Computed values

| Compound | Space group | System | Theory | Remark | Result |
|---|---|---|---|---|---|
| Ti2Pd2In | P4/mbm | (100) surface plane, 3.7 Å thick film | HSE06 | - | calculated Eg 0.00 eV |
| Lu2MoWN6 | R3 | - | vdW-DF-cx | doubtful: it includes the strain energy of another functional's geometry | mixing energy relative to LuWN3 and LuMoN3 in the R3c structure 2.051 meV per atom |
| Sr3AsSb | Pmmn | (100) surface, 9.5 Å film | HSEsol | - | calculated lowest direct bandgap 0.818 eV |
| TiHf2NbO8 | Cmmm | (100) surface plane, 10.1 Å thick film | HSE06 | - | ionization potential 5.25 eV |